{"formula": "melt-quenched amorphous InGaZnO4 (quench rate 270 K/ps)", "case": "In atom (neighbours O at 2.04, 2.12, 2.22, 2.28 and 2.48 Å; nearest metal Ga at 2.99 Å; 2.04 Å from the defect) with the most spin in its sphere at an O vacancy (charge +1; the missing O was bonded to 2 In and 2 Zn; nearest metals Zn at 1.8 Å, In at 2.0 Å, Zn at 2.1 Å, In at 2.4 Å and Ga at 3.4 Å)", "xc": "HSE06 on r2SCAN geometries", "remark": "not checked against measurements; a learned potential made the glass; it may ionize in a larger cell; this method's Ga and In couplings were 30 to 70% too small in two measured radicals; the isotropic part lacks core polarization; this form is never the stable one in HSE06", "isotropic ¹¹⁵In HFCC [MHz]": 2551, "principal ¹¹⁵In hyperfine coupling constant of least magnitude [MHz]": 2495, "A_mid(¹¹⁵In) (hyperfine principal value of intermediate magnitude) [MHz]": 2500, "strongest principal hyperfine coupling to the indium-115 nucleus [MHz]": 2658}